## Zr6C3N2 (C2/m), neutral C vacancy (site 1 of 2), 33-atom cell
r²SCAN+SOC results
electronic density of states near the Fermi level (within about 0.4 eV): 0.359 states/eV per atom

## Sc3Si5 (P31m), neutral H interstitial, 24-atom cell
DFT-HSE06 results
electronic density of states near the Fermi level (within about 0.4 eV): 0.225 states/eV per atom

## cubic TaRuFeAl (F-43m), (110) slab, film thickness 8.5 Å
DFT-HSE06 results
net spin moment: 0.17 μ_B/atom

## Nb2Ni2GeSi (Pmc21), (010) surface, 21.3 Å film
DFT-r2SCAN results
nearest-neighbor distance averaged over all atoms: 2.418 Å
separation of the film's two opposite outermost atomic planes: 20.07 Å
minimum distance between any two atoms: 2.269 Å